With DFT-r2SCAN, we obtain for orthorhombic LaCo2Al3 in Cmcm a formation enthalpy of -0.46 eV atom⁻¹. Calculations on orthorhombic NaCu6O8 in Pmn21 with DFT-r2SCAN yield an atomic volume of 11.2 Å3/atom.